First-principles data

| Crystal | Symmetry | Method | Result |
|---|---|---|---|
| Mg(HSO4)2 | P21/c | r²SCAN | electron density of states mass 0.55 m_e; effective density of conduction states at 300 K 1e+19 per cm³; distance to the next conduction band 1.87 eV; hole mass 4.0 m_e; hole density of states mass 4.2 m_e; effective density of valence states at 300 K 2.1e+20 per cm³ |
| tetragonal SrCa2Au2 | P4/mbm, tetragonal | r²SCAN | absorption of a small sphere in water (400 to 700 nm) 47 μm²/μm³; absorption of a small sphere in water (700 to 1350 nm) 5.1 μm²/μm³ |
| monoclinic K3Co2PaO6 | C2/m, monoclinic | HSE06 | calculated least direct gap 3.97 eV; calculated band gap with spin-orbit coupling 3.89 eV |
| rhombohedral K3GdBr3Cl3 | R3, rhombohedral | r²SCAN+rVV10 | effective density of valence states at 300 K 8.1e+20 per cm³; distance to the next valence band of its spin 0.00 eV; distance to the valence top of the other spin 0.05 eV |
| monoclinic C8H13I2NO | P21, monoclinic | r²SCAN with spin–orbit coupling | valence spin splitting 16 meV; valence spin splitting coefficient α 0.11 eV Å; conduction spin splitting 0.00 meV |
| LaCuAlSi2 | I-4m2 | r²SCAN | elastic constant (C11) 179 GPa; elastic constant (C12) 49.5 GPa; elastic constant (C13) 70.7 GPa; elastic constant (C33) 136 GPa; elastic constant (C44) 39.0 GPa; elastic constant (C66) 56.3 GPa |
| triclinic Sr2CdTcO6 | P-1, triclinic | r²SCAN | nearest neighbours (Tc–O) 1.88 Å; nearest neighbours (Cd–O) 2.24 Å; nearest neighbours (Sr–O) 2.51 Å |
| tetragonal Zr4FeZn | P4/mcc, tetragonal | r²SCAN | plasma frequency 1.98 eV; rms Fermi velocity 1.67 ×10⁵ m/s; resistivity times mean free path 24.4 ×10⁻¹⁶ Ω m²; lowest plasma frequency 1.86 eV; highest plasma frequency 2.20 eV; resistivity times mean free path along best axis 19.1 ×10⁻¹⁶ Ω m² |
| Y6BiP3Se2 | C2/m | r²SCAN | interband ε2 (3 eV) 8.2; interband ε2 (5 eV) 8.4 |
| Ba2SrTaO6 | P21/c | r²SCAN | field gradient Vzz (Ba) -5.96 ×10²¹ V/m²; field gradient's asymmetry (Ba) 0.23; quadrupole coupling size (Ba) 34.0 MHz; highest NQR line (Ba) 17.2 MHz; field gradient Vzz (Sr) 2.43 ×10²¹ V/m²; field gradient's asymmetry (Sr) 0.73 |
| monoclinic ZnNiScO4 | C2/c, monoclinic | r²SCAN+U | hole mass (at 11° from the normal to the ab plane) 1.1 m_e; hole mass (at 11° from a) 2.2 m_e; hole mass (along b) 5.4 m_e |
| rhombohedral SrCaAu4Sn2 | R-3m, rhombohedral | r²SCAN | mean Bader basin volume (Sr) 18.2 Å³; mean Bader basin volume (Ca) 12.2 Å³; mean Bader basin volume (Au) 26.9 Å³; mean Bader basin volume (Sn) 23.4 Å³ |
| LaMgRh2Si2 | P-3m1 | r²SCAN | calculated band gap 0.00 eV |
| monoclinic Au4InAl | C2/m, monoclinic | r²SCAN | quadrupole coupling size (Al) 7.36 MHz; highest NQR line (Al) 2.20 MHz |
| tetragonal CdBeTe2 | I-42d, tetragonal | r²SCAN+rVV10 | hydrostatic bulk modulus 50.8 GPa |
| cubic Mg2Ni21P6 | Fm-3m, cubic | r²SCAN | nearest neighbours (Ni–P) 2.14 Å; nearest neighbours (Ni–Ni) 2.35 Å; nearest neighbours (Mg–Ni) 2.55 Å |